Simulation summary

Crystal & System & Method & Remark & Relative SOC correction to m$_{opt}$ for the undoped host with rigid bands at the same electron concentration n [%] \\
\hline
La-substituted ZnO (P63mc, Zn-site dopant fraction 1.39%, dopant density 5.9×10²⁰ cm⁻³) & periodic array of neutral dopants, at the undoped r2SCAN lattice & DFT (r2SCAN) & the same calculation in HSE06 missed its lab check & 0.0 \\